First-principles data

amorphous HfO2 with a surface F density of 6.7 nm⁻², tricarbonyl(trimethylenemethane)ruthenium adsorbed on a full inhibitor layer of butanethiol (bound by BuSH + F* → C4H9S* + HF; 4.2 per nm²), slab cell with a surface area of 1.19 nm²; transition-state theory on r2SCAN+rVV10 (remark: not checked against measurements; one patch of a glass that a learned potential made; the slab has a lower form; with estimated vibrations); k_B T² d ln k_des/dT for molecular desorption at 250 °C 0.58 eV; log10 of the prefactor of molecular desorption in s⁻¹ at 250 °C 17.6; lg(k_des/s⁻¹), molecular desorption, T = 150 °C 10.7; lg(k_des/s⁻¹), molecular desorption, T = 250 °C 12.0; lg(k_des/s⁻¹), molecular desorption, T = 350 °C 12.9